Calculated properties

According to HSE06@PBE, elpasolite Na2LiAlH6 (+2% strain applied along the [110] axis) has a theoretical band gap of 3.7 eV. At the DFT-PBEsol level, NbRuCoAl (space group P4mm, No. 99) shows a density of states N(E) averaged over approximately EF ± 0.2 eV of 0.715 states/eV per atom, a mean Fermi velocity ⟨vF⟩ of 2.923 10⁵ m/s, a Voigt–Reuss–Hill shear modulus of 78.87 GPa, a Hill Young's modulus EH of 211.0 GPa, an elastic modulus C11 of 286.9 GPa and an elastic modulus C12 of 187.7 GPa.